First-principles data

According to HISS, a vacant O site near the interface of (001)-oriented monoclinic HfO₂ on amorphous SiO₂ (site in the amorphous SiO₂ film, 6.2 Å off interface 1, CN = 2 (Si)) (remark: one site in one model; includes a wider rearrangement of the stack; not converged with the cell's size; the same calculation in HSE06 missed its lab check) has a +2/0 transition energy with respect to the valence-band top of monoclinic HfO₂ of 4.34 eV.